Computed values

1. Sc8C3O in R-3m: r²SCAN mean Bader charge on scandium atoms 1.39 e, mean Bader charge on carbon atoms -2.37 e, mean Bader charge on oxygen atoms -1.56 e
2. Fe2O(CO3)2 in C2/c: r²SCAN+U+rVV10 shifted to the HSE06 gap photon energy hν at the 1 per micron onset of direct absorption 4.12 eV, calculated absorption edge offset above Eg 0.08 eV, photon energy hν at the 10 per micron onset of direct absorption 4.32 eV, direct optical absorption coefficient α at λ = 589 nm 0.00 per μm, ideal PCE at 0.5 μm absorber thickness (direct transitions only) 0.0 %
3. SrAm3V4O16 in P-4m2: r²SCAN density of states at the Fermi level with spin-orbit coupling 0.47 per eV per atom
4. Rb2OsI2Br4 in Fmmm: r²SCAN+rVV10 E(VB) − E(VB−1) in the spin channel of the valence-band maximum 0.40 eV
5. VPd9Ag2 in P4/mmm: r²SCAN formation energy from the elements -0.1 eV per atom
6. Y2PtGa8 in P4/mmm: r²SCAN ε1 at 633 nm -7.2, imaginary part of the dielectric function at 633 nm 24
7. YScZn in P63/mmc: r²SCAN mean atoms-in-molecules (AIM) basin volume for Y 18.4 Å3, mean atoms-in-molecules (AIM) basin volume for Sc 16.1 Å3, mean atoms-in-molecules (AIM) basin volume for Zn 34.2 Å3
8. YFeIrO6 in P-31c: r²SCAN+U bulk modulus B0 170 GPa
9. Na3Ag3CdCl8 in R-3m: r²SCAN mean Bader charge on sodium atoms 0.88 e, mean Bader charge on silver atoms 0.62 e, mean Bader charge on cadmium atoms 1.21 e, mean Bader charge on chlorine atoms -0.72 e
10. Mg2Zn16Ga in R3m: r²SCAN plasma frequency ωp 5.51 eV, root mean square (RMS) electron velocity on the Fermi surface 8.32 ×10⁵ m/s, figure of merit ρ0λ 14.3 ×10⁻¹⁶ Ω m², lowest plasma frequency ωp 5.50 eV, maximum Drude plasma frequency 5.53 eV, product of resistivity and electron mean free path along the most favourable axis 14.2 ×10⁻¹⁶ Ω m²
11. C28H22N8O6 in P-1: r²SCAN+rVV10 cell volume per atom 9 Å³ per atom
12. RhSeF in C2/m: r²SCAN+rVV10 me* 0.60 m₀